First-principles data

HfV2O4 (Imma) was studied in optPBE-vdW, where its electron band mass equals 1.15 m_e.